Calculated properties

formula  symmetry  theory  remark  result
Fm-3m Co(100) on I41/amd TiO2(112)  -  r2SCAN+rVV10  this method failed a lab check: work of separation  work of separation 1.23 J/m²
hexagonal Ti(10-11)/tetragonal ZnGa<sub>2</sub>Se<sub>4</sub>(100) interface  -  r2SCAN+rVV10  this method failed a lab check: work of separation  work of separation 2.30 J/m²
cubic CdF<sub>2</sub>(110)/cubic Ca<sub>2</sub>Nb<sub>2</sub>O<sub>7</sub>(110) heterostructure  -  r2SCAN+rVV10 with HSE06 band edges  -  valence offset (film less substrate) -2.98 eV; conduction offset (film less substrate) -0.682 eV
tetragonal TaRu(110)/hexagonal WSe<sub>2</sub>(0001) stack  -  r2SCAN+rVV10 with HSE06 band edges  this method failed a lab check: a barrier's change between two metals on one substrate  electron barrier 0.615 eV; hole barrier 0.801 eV
cubic TaC(100)/tetragonal MnGa(001) interface  -  r2SCAN+rVV10  -  work of separation 2.75 J/m²; shortest distance across 2.05 Å
Pnma NdGaO3(100) on Pnma GdAlO3(001)  -  r2SCAN+rVV10 with HSE06 band edges  4f levels left out  valence offset (film less substrate) -0.113 eV; conduction offset (film less substrate) -1.27 eV
hexagonal WN(0001)/monoclinic GdNbO<sub>4</sub>(110) stack  -  r2SCAN+rVV10 with HSE06 band edges  this method failed a lab check: a barrier's change between two metals on one substrate; 4f levels left out  electron barrier 1.10 eV; hole barrier 4.08 eV
cubic Rh(100)/cubic VN(100) interface  -  r2SCAN+rVV10  -  work of separation 2.86 J/m²; shortest distance across 2.07 Å; contact potential 1.47 eV
Cmcm Y3Ge4(001) on Fm-3m SrS(100)  -  r2SCAN+rVV10 with HSE06 band edges  this method failed a lab check: a barrier's change between two metals on one substrate  electron barrier 0.277 eV; hole barrier 3.14 eV
hexagonal V<sub>2</sub>AlC(0001)/tetragonal ZrO<sub>2</sub>(001) interface  -  r2SCAN+rVV10  this method failed a lab check: work of separation  work of separation 2.77 J/m²
hexagonal PbI<sub>2</sub>(0001)/trigonal CaI<sub>2</sub>(0001) heterostructure  -  r2SCAN+rVV10 with HSE06 band edges  -  valence offset (film less substrate) 0.402 eV; conduction offset (film less substrate) -1.68 eV
cubic Nb<sub>3</sub>Ge(100)/cubic CaO(100) interface  -  r2SCAN+rVV10  -  shortest distance across 2.06 Å; interface dipole 2.01 eV
tetragonal W<sub>2</sub>B(001)/tetragonal WO<sub>3</sub>(001) interface  -  r2SCAN+rVV10  this method failed a lab check: work of separation  work of separation 1.87 J/m²
cubic SrF<sub>2</sub>(110)/orthorhombic Sc<sub>2</sub>Te<sub>3</sub>(001) heterostructure  -  r2SCAN+rVV10 with HSE06 band edges  -  valence offset (film less substrate) -6.44 eV; conduction offset (film less substrate) 2.30 eV
cubic FeCo(110)/orthorhombic CaZrO<sub>3</sub>(100) stack, fit 2  -  r2SCAN+rVV10 with HSE06 band edges  this method failed a lab check: a barrier's change between two metals on one substrate  electron barrier 1.29 eV; hole barrier 4.35 eV
TiNbB<sub>2</sub>  Amm2, no. 38  r2SCAN  -  work of adhesion to Mg(0001) by r2SCAN 2.07 J/m²; wetting ratio with Mg(0001) by r2SCAN 1.69
rhombohedral RbDyS<sub>2</sub>(0001)/tetragonal ZrO<sub>2</sub>(101) heterostructure  -  r2SCAN+rVV10 with HSE06 band edges  4f levels left out  valence offset (film less substrate) 5.06 eV; conduction offset (film less substrate) 2.50 eV
Si/Si<sub>1−x</sub>Ge<sub>x</sub> (x = 0.96875) heterojunction (substrate: Si<sub>0.25</sub>Ge<sub>0.75</sub>(001))  -  HSE06+SOC  -  electron barrier from the first layer into the second 0.732 eV; hole barrier from the first layer into the second -0.619 eV; calculated first layer's gap 0.627 eV; calculated second layer's gap 0.740 eV
single-layer ZrNCl in contact with ZrTe<sub>2</sub>  -  r2SCAN+rVV10  -  unrelaxed work of separation 0.209 J/m²; spacing 3.53 Å; work function of the contact 5.04 eV; change of vacuum level on adding the sheet -0.105 eV
cubic Li<sub>2</sub>O(111)/trigonal Ba<sub>5</sub>Nb<sub>4</sub>O<sub>15</sub>(0001) interface  -  r2SCAN+rVV10  -  work of separation 1.04 J/m²; shortest distance across 1.88 Å; interface dipole 1.12 eV
rhombohedral Al<sub>2</sub>O<sub>3</sub>(0001)/rhombohedral Ga<sub>2</sub>O<sub>3</sub>(0001) interface  -  r2SCAN+rVV10  -  work of separation 3.02 J/m²; shortest distance across 2.01 Å; interface dipole 0.346 eV
F-43m CdS(100) on Pnnm OsP2(101)  -  r2SCAN+rVV10 with HSE06 band edges  -  valence offset (film less substrate) -1.01 eV; conduction offset (film less substrate) -0.275 eV
BaCdAsF  P4/nmm, no. 129  derived from HSE06 and from an estimate of the branch point (r2SCAN+rVV10)  -  shifted height of the branch point above the valence-band top 0.1 eV
BiAlO<sub>3</sub>/NaSbO<sub>3</sub> heterojunction (substrate: LaAl<sub>0.5</sub>Ga<sub>0.5</sub>O<sub>3</sub>(001))  -  a dielectric-dependent hybrid+SOC  -  hole barrier from the first layer into the second 1.75 eV; calculated first layer's gap 2.57 eV; calculated second layer's gap 3.76 eV
ditantalum silicide  P-62m, no. 189  r2SCAN  -  net magnetic moment 0.0 μB per atom
tetragonal YPO<sub>4</sub>(100)/cubic HfO<sub>2</sub>(111) heterostructure  -  r2SCAN+rVV10 with HSE06 band edges  -  valence offset (film less substrate) -0.550 eV; conduction offset (film less substrate) 1.89 eV
single-layer HfSe<sub>2</sub> in contact with TiS<sub>2</sub>  -  r2SCAN+rVV10  -  unrelaxed work of separation 0.252 J/m²; spacing 3.31 Å; work function of the contact 5.98 eV; change of vacuum level on adding the sheet -0.166 eV
amorphous Al0.5B0.5O0.91N0.39 on GaN  -  r2SCAN  a learned potential made the glass  insulator density 2.32 g/cm³; insulator's optical permittivity 2.66
1L-PtSSe/1L-HfS<sub>2</sub>  -  HSE06 with r2SCAN's spin-orbit shift  -  calculated lower sheet's gap 2.01 eV; calculated upper sheet's gap 2.11 eV
Fm-3m SrTe(100) on Fm-3m PbSe(100)  -  r2SCAN+rVV10 with HSE06 band edges  -  valence offset (film less substrate) -0.540 eV; conduction offset (film less substrate) 1.35 eV
rhombohedral AlF<sub>3</sub>(01-12)/tetragonal MgF<sub>2</sub>(100) heterostructure  -  r2SCAN+rVV10 with HSE06 band edges  -  valence offset (film less substrate) -0.000267 eV; conduction offset (film less substrate) 1.11 eV
trigonal Ba<sub>3</sub>MgNb<sub>2</sub>O<sub>9</sub>(0001)/rhombohedral Al<sub>4</sub>C<sub>3</sub>(0001) interface  -  r2SCAN+rVV10  -  work of separation 1.07 J/m²; shortest distance across 1.92 Å; interface dipole -1.98 eV